Simulation summary

ordered W0.5Mo0.5O3 (No. 123) | PBE | volume: 14.0 Å³ per atom